DFT results

Y₂Ni₁₂P₇ (space group P-6), (21-31) slab, no spin | r2SCAN+rVV10 | surface energy per unit area: 1.8 J/m²
La₂AgSbO₆ (space group P2₁/c), (011) slab | DFT (r2SCAN) (remark: may be polar) | surface energy per unit area: 1.1 J/m²
HgAl₂S₄ (space group I-4), (102) slab | DFT (r2SCAN) | surface energy per unit area: 0.6 J/m²
In₅Te₆ (space group C2/m), (001) slab | r2SCAN+rVV10 | surface energy per unit area: 0.4 J/m²